- Ba5Al5Si (P-6m2), (0001) surface, ending in Ba over BaAl: r2SCAN work function φ 2.2 eV
- InGaZnO4 (P2/m), Hf on In's site next to interstitial F, an ordered alloy: HSE06 (remark: Hf_In–F_i(+2) can rearrange into a lower defect; Hf_In–F_i can rearrange into a lower defect) μ$_{spin}$(q = +2) 0 μB
- T-YTaO4 (I41/a), interstitial Ta: DD-RSH-CAM (remark: further charges may be stable) transition level ε(+/0) measured from the VBM 5.65 eV, transition level ε(+/0) measured down from the CBM 1.71 eV, transition level ε(0/−) measured from the VBM 5.77 eV, transition level ε(0/−) measured down from the CBM 1.59 eV
- Bi$_2$Pd$_3$S$_2$ (I2$_1$3, no. 199), (100)-oriented surface, outermost layer PdS$_2$, subsurface 2 Pd: r2SCAN work function φ 5.4 eV